1. strontium lead sulfide (Sr₃PbS₄) (Pm3̄m, cubic): r2SCAN+rVV10 splitting between the lowest and next conduction bands at the conduction band minimum 0.00 eV, closest approach in energy of the top valence band to the next lower band around the VBM 1.39 eV, hole effective mass in the lightest direction 0.19 mₑ, effective hole mass mh* along the direction of largest mass 0.19 mₑ, magnitude of the exchange splitting of the valence band edge 0.00 eV, energy separation between the highest and second-highest valence bands at the VBM k-point 1.50 eV
2. Sn₂Ba₃O₅S₂ (P4/mmm, tetragonal): r2SCAN+rVV10 splitting between the lowest and next conduction bands at the conduction band minimum 1.06 eV, closest approach in energy of the top valence band to the next lower band around the VBM 0.00 eV, hole effective mass in the lightest direction 0.64 mₑ, magnitude of the exchange splitting of the valence band edge 0.00 eV, energy separation between the highest and second-highest valence bands at the VBM k-point 0.00 eV
3. barium cadmium tin phosphide (BaCd₃Sn₄P₈) (P4̄, tetragonal): r2SCAN meta-GGA splitting between the lowest and next conduction bands at the conduction band minimum 0.97 eV, closest approach in energy of the top valence band to the next lower band around the VBM 0.00 eV, hole effective mass in the lightest direction 3.24 mₑ, effective hole mass mh* along the direction of largest mass 8.57 mₑ, magnitude of the exchange splitting of the valence band edge 0.00 eV, energy separation between the highest and second-highest valence bands at the VBM k-point 0.44 eV
4. lead cobalt manganese oxide (Pb₂CoMnO₆) (R3, rhombohedral): r2SCAN+U splitting between the lowest and next conduction bands at the conduction band minimum 1.94 eV, closest approach in energy of the top valence band to the next lower band around the VBM 0.77 eV, hole effective mass in the lightest direction 2.27 mₑ, effective hole mass mh* along the direction of largest mass 3.77 mₑ, magnitude of the exchange splitting of the valence band edge 0.19 eV, energy separation between the highest and second-highest valence bands at the VBM k-point 1.18 eV
5. Na₂GeS₃ (Cmc2₁, orthorhombic): r2SCAN meta-GGA splitting between the lowest and next conduction bands at the conduction band minimum 0.33 eV, closest approach in energy of the top valence band to the next lower band around the VBM 0.00 eV, hole effective mass in the lightest direction 1.07 mₑ, effective hole mass mh* along the direction of largest mass 2.31 mₑ, magnitude of the exchange splitting of the valence band edge 0.00 eV, energy separation between the highest and second-highest valence bands at the VBM k-point 0.00 eV
6. HfBi₂O₄S (P4/mmm, tetragonal): r2SCAN+rVV10 splitting between the lowest and next conduction bands at the conduction band minimum 2.23 eV, closest approach in energy of the top valence band to the next lower band around the VBM 0.39 eV, hole effective mass in the lightest direction 0.53 mₑ, effective hole mass mh* along the direction of largest mass 0.87 mₑ, magnitude of the exchange splitting of the valence band edge 0.00 eV, energy separation between the highest and second-highest valence bands at the VBM k-point 0.49 eV
7. Cd₅Hg₃As₄Br₄ (Pmm2, orthorhombic): r2SCAN+rVV10 splitting between the lowest and next conduction bands at the conduction band minimum 1.06 eV, closest approach in energy of the top valence band to the next lower band around the VBM 0.02 eV, hole effective mass in the lightest direction 0.20 mₑ, effective hole mass mh* along the direction of largest mass 6.48 mₑ, magnitude of the exchange splitting of the valence band edge 0.00 eV, energy separation between the highest and second-highest valence bands at the VBM k-point 0.08 eV
8. Ag₂RaGeS₄ (I222, orthorhombic): r2SCAN meta-GGA splitting between the lowest and next conduction bands at the conduction band minimum 1.92 eV, closest approach in energy of the top valence band to the next lower band around the VBM 1.40 eV, hole effective mass in the lightest direction 0.45 mₑ, effective hole mass mh* along the direction of largest mass 0.68 mₑ, magnitude of the exchange splitting of the valence band edge 0.00 eV, energy separation between the highest and second-highest valence bands at the VBM k-point 1.50 eV
9. Lu₂Ca₃Si₃O₁₂ (Ia3̄d, cubic): r2SCAN meta-GGA splitting between the lowest and next conduction bands at the conduction band minimum 1.05 eV, closest approach in energy of the top valence band to the next lower band around the VBM 0.11 eV, hole effective mass in the lightest direction 1.80 mₑ, effective hole mass mh* along the direction of largest mass 1.80 mₑ, magnitude of the exchange splitting of the valence band edge 0.00 eV, energy separation between the highest and second-highest valence bands at the VBM k-point 0.19 eV
10. Ca₂OBr₂ (Ibam, orthorhombic): r2SCAN meta-GGA splitting between the lowest and next conduction bands at the conduction band minimum 1.42 eV, closest approach in energy of the top valence band to the next lower band around the VBM 0.02 eV, hole effective mass in the lightest direction 1.17 mₑ, effective hole mass mh* along the direction of largest mass 14.48 mₑ, magnitude of the exchange splitting of the valence band edge 0.00 eV, energy separation between the highest and second-highest valence bands at the VBM k-point 0.18 eV
11. GeSiBr (P3̄m1, trigonal): r2SCAN meta-GGA splitting between the lowest and next conduction bands at the conduction band minimum 0.55 eV, closest approach in energy of the top valence band to the next lower band around the VBM 0.00 eV, hole effective mass in the lightest direction 0.37 mₑ, effective hole mass mh* along the direction of largest mass 4.97 mₑ, magnitude of the exchange splitting of the valence band edge 0.00 eV, energy separation between the highest and second-highest valence bands at the VBM k-point 0.00 eV
12. SnZn₂SiN₄ (Pc, monoclinic): r2SCAN meta-GGA splitting between the lowest and next conduction bands at the conduction band minimum 2.30 eV, closest approach in energy of the top valence band to the next lower band around the VBM 0.04 eV, hole effective mass in the lightest direction 0.85 mₑ, effective hole mass mh* along the direction of largest mass 1.70 mₑ, magnitude of the exchange splitting of the valence band edge 0.00 eV, energy separation between the highest and second-highest valence bands at the VBM k-point 0.44 eV